Simulation summary

When K2SnSb (potassium tin antimonide) (Pbcm) is calculated with r2SCAN, from the Fermi surface, the average unscreened plasma frequency is 2.17 eV.